DFT results

Within r²SCAN with HSE06 band edges, calcium at the aluminum position in ordered Ga<sub>0.125</sub>Al<sub>0.875</sub>N in Cm (ordered-alloy cell, site 2a, N coordination number 4, mean interatomic distance to these N atoms 1.90 Å) (remark: a further charge may be stable; this method missed its lab check) is found to have a highest stable charge state of 0.00 e and a lower limit of the stable charge states of -1 e.
Within DD-RSH-CAM, lithium at the aluminum position in zinc-blende AlP in F-43m (remark: a further charge may be stable) is found to have a highest stable charge state of 1 e and a lower limit of the stable charge states of -2 e.
Within DFT-HSE06, lead at the cadmium position in zinc-blende CdS (remark: a further charge may be stable) is found to have a highest stable charge state of 2 e and a lower limit of the stable charge states of 0.00 e.
Within DFT-HSE06, Ge on Se's site in zinc-blende ZnSe in F-43m (remark: a further charge may be stable; a charge may not be stable) is found to have a highest stable charge state of 4 e.
Nb on Sr's site in cubic SrTiO3 in Pm-3m was studied in r²SCAN with HSE06 band edges (remark: a further charge may be stable), where its highest stable charge state equals 3 e.
Within DFT-HSE06, nickel at the scandium position in bixbyite Sc<sub>2</sub>O<sub>3</sub> (Wyckoff 8a site, 6-fold coordinated by O, mean neighbour distance 2.12 Å) (remark: a charge may not be stable; the carriers may be the host's own; this method missed its lab check) is found to have a highest stable charge state of 3 e.
Within DD-RSH-CAM, potassium at the arsenic position in monoclinic As<sub>2</sub>Te<sub>3</sub> (Wyckoff position 4i, 3-fold coordinated by Te, average bond length 2.67 Å) (remark: a lower state may be missing; a further charge may be stable; this method missed its lab check) is found to have a highest stable charge state of 0.00 e and a lower limit of the stable charge states of -2 e.
Silicon at the oxygen position in beta-Ga<sub>2</sub>O<sub>3</sub> in C2/m (Wyckoff position 4i, 3-fold coordinated by Ga, average bond length 1.87 Å) was studied in DFT-HSE06, where its highest stable charge state equals 6 e.
Within r²SCAN with HSE06 band edges, chromium at the zirconium position in ordered Hf<sub>0.5</sub>Zr<sub>0.5</sub>O<sub>2</sub> in Cmmm (remark: this method missed its lab check) is found to have a highest stable charge state of 2 e and a lower limit of the stable charge states of -2 e.
Ni on Al's site in GaAlSb2 in P-4m2 (an ordered alloy) was studied in DFT-HSE06 (remark: this method missed its lab check), where its highest stable charge state equals 0.00 e.
Within DFT-HSE06, Pt on Ga's site in GaAl3P4 in P-43m (an ordered alloy) is found to have a highest stable charge state of 1 e and a lower limit of the stable charge states of -2 e.
An interstitial aluminum atom in ordered ZnSe<sub>0.25</sub>S<sub>0.75</sub> in P-43m (ordered alloy) was studied in DD-RSH-CAM (remark: a lower state may be missing; this method missed its lab check), where its highest stable charge state equals 3 e and its lower limit of the stable charge states equals -1 e.
Within r²SCAN with HSE06 band edges, an interstitial titanium atom in ordered Ga<sub>0.75</sub>Al<sub>0.25</sub>P in P-43m (ordered alloy) (remark: a lower state may be missing; a charge may not be stable) is found to have a highest stable charge state of 4 e and a lower limit of the stable charge states of -1 e.
Within DFT-HSE06, tantalum at the aluminum position in ordered Ga<sub>0.875</sub>Al<sub>0.125</sub>As in F-43m (ordered alloy) (remark: a charge may not be stable) is found to have a highest stable charge state of 2 e.
Within DFT-HSE06, Ca on Mo's site in 2H-MoTe2 in P63/mmc is found to have a highest stable charge state of 0.00 e.
Cerium at the magnesium position in Al<sub>2</sub>MgO<sub>4</sub> spinel was studied in DD-RSH-CAM (remark: not checked against measurements), where its highest stable charge state equals 2 e and its lower limit of the stable charge states equals 0.00 e.